Calculated properties

Crystal; Space group; Case; Theory; Remark; E_surf [J/m²]
beta-F2Pb(111); -; 10.2 Å slab; r²SCAN; doubtful: it includes the strain energy of another functional's geometry; 0.3
ordered CdS0.5Se0.5(11-20); No. 160; 6.3 Å slab; GGA-PBEsol; -; 0.4
ZnO; P42/mnm; (100) surface, 11.2 Å film; PET-OMAD-S (machine-learned potential); -; 0.7
RuAl2; I4/mmm; (100) surface, 15.6 Å film; r2SCAN+rVV10; doubtful: it includes the strain energy of another functional's geometry; 2.9
monoclinic Ga2O3(100); -; 6.0 Å slab; revPBE; doubtful: it includes the strain energy of another functional's geometry; 0.3
orthorhombic CrO3Y(100); -; 8.3 Å slab; PET-OMat-S (machine-learned potential); not the ground state; 1.5
ordered Hg0.5Zn0.5Se0.5Te0.5(11-20); No. 160; 8.6 Å slab; Stillinger-Weber (force field); -; 0.6
ordered Ge0.5Si0.5O2(100); No. 31; 8.3 Å slab; GGA-PBEsol; -; 2.3
SrAgSeF; P4/nmm; (100) surface, 4.2 Å film; GGA-PBE; -; 0.5
Al3Cu(010); No. 12; 5.6 Å slab; GGA-PBEsol; -; 1.2
Li3Zn2SbO6; C2/m; (010) surface, 4.5 Å film; PET-MAD-S 1.6+D3(BJ) (machine-learned potential); -; 1.4
BaZnF4; Cmc21; (010) surface, 21.8 Å film; r2SCAN+D3(BJ)-ATM; -; 0.4